DFT results

At the r2SCAN level, InAlS3 in P63/mmc (remark: doubtful: it includes the strain energy of another functional's geometry) shows a ΔEf of -0.9 eV/atom.

At the PBEsol level, In2NiF4 in I4/mmm (remark: not the ground state) shows a ΔEf of -1.6 eV/atom.

According to SevenNet-0 (machine-learned potential), Mg2SnSiO6 in R3 has a ΔEf of -2.4 eV/atom.

According to r2SCAN, HfNbCN in P4/mmm has a ΔEf of -1.3 eV/atom.

At the PBE+D3(BJ) level, VSnSe4 in P-3m1 shows a ΔEf of -0.4 eV/atom.

According to r2SCAN, ordered Nb0.25Ta0.75O2 in Cm has a ΔEf of -2.7 eV/atom.

According to PBE, Al3NPAs in P3m1 has a ΔEf of -0.5 eV/atom.

At the vdW-DF-C09 level, ZrNF in F-43m shows a ΔEf of -2.7 eV/atom.